Computed values

crystal & space group & case & functional & remark & result & measured \\
\hline
RbFeTe2 & C2/c & +1.5% biaxial strain in the (100) plane & DFT-PBE & - & largest spin moment on one atom 2.959 μB; energy relative to the unstrained cell 1.053 meV/atom; mean in-plane stress, positive in tension 0.323 GPa & - \\
Cs2AgInCl6 & P4/mmm & - & DFT-PBEsol & - & formation energy -1.4 eV per atom & - \\
TiSn3Se8 & P2/m & +2.25% biaxial strain in the (100) plane & vdW-DF2 & doubtful: it relaxed to a cell whose proportions differ from the given one's by over 8% & density of states within about 0.4 eV of the Fermi level 0.688 states/eV per atom; energy relative to the unstrained cell 5.628 meV/atom; mean in-plane stress, positive in tension 1.300 GPa & - \\
Fe$_2$RuBiO$_6$ & R3 & +3% biaxial strain in the (0001) plane, other dimensions held & DFT-PBEsol & - & net magnetic moment 0.1 μB per atom & - \\
Mo$_2$W$_2$S$_3$Se$_5$ & P3m1 & -0.75% biaxial strain in the (0001) plane & PBE+D3(BJ) & - & strain normal to the (0001) plane 0.273 % & - \\
HfO$_2$ (hafnium oxide) & P4$_2$/nmc & - & SevenNet-l3i5 (machine-learned potential) & - & elastic constant C44 8.12 GPa; Poisson's ratio (Hill average) 0.371 & HfO2 (phase not stated): Poisson's ratio = 0.25 (bulk value) \\
LiNa$_3$Cl$_4$ & P$\bar{4}$3m & - & DFT (LDA) & - & theoretical smallest direct gap 4.835 eV & - \\
AlGaN$_2$ & P3m1 & -3% biaxial strain in the (0001) plane & DFT-PBEsol & - & theoretical smallest direct gap 2.712 eV & - \\
Sn$_2$NiCo & Pmma & - & DFT-PBEsol & - & formation energy -0.2 eV per atom & - \\
W2Ti2SeSTe6 & Pm & -0.75% biaxial strain in the (001) plane & rev-vdW-DF2 & - & density of states within about 0.4 eV of the Fermi level 0.480 states/eV per atom; energy relative to the unstrained cell 1.211 meV/atom; mean in-plane stress, positive in tension -0.882 GPa & - \\
In3GaSe4 & P3m1 & - & PBE+D3(BJ) & - & lattice constant a 3.954 Å; lattice constant c 16.55 Å; density 5.409 g/cm³; mean distance to the nearest neighbour 2.612 Å; shortest distance from In to its first shell of neighbours 2.619 Å; longest distance from In to its first shell of neighbours 2.779 Å & - \\
SnCsI$_2$Br & Imma & C2/m order & DFT-PBEsol & - & energy relative to the P4/mmm order 2.334 meV/atom & - \\